First-principles data

- ClI$_2$PbTl (No. 123), at 1.5 GPa: DFT (PBEsol) unit-cell edge length a 6.097 Å, cell length c 5.361 Å, mass per unit volume 5.839 g/cm3, mean nearest-neighbor separation 3.104 Å, shortest Pb–neighbor distance in the first coordination shell 2.680 Å, d$_{max}$ from Pb to its first coordination shell 2.680 Å
- Li2Fe2CS (P4mm): DFT (PBEsol) unit-cell edge length a 3.506 Å, cell length c 5.384 Å, mass per unit volume 4.256 g/cm3, mean nearest-neighbor separation 2.125 Å
- ordered MoSe$_{1.5}$Te$_{0.5}$ (No. 156), -2.4% biaxial strain in the (0001) plane: PBE+D3(BJ) unit-cell edge length a 3.251 Å, cell length c 13.10 Å, mass per unit volume 7.705 g/cm3, mean nearest-neighbor separation 2.548 Å, shortest Te–neighbor distance in the first coordination shell 2.696 Å, d$_{max}$ from Te to its first coordination shell 2.696 Å
- ordered Y$_2$Mg$_{0.5}$Zn$_{0.5}$S$_4$ (No. 216), at 0.5 GPa: DFT (PBE) unit-cell edge length a 11.07 Å, mass per unit volume 3.435 g/cm3, mean nearest-neighbor separation 2.531 Å, average distance from the S site to the atoms in its nearest-neighbour shell 2.614 Å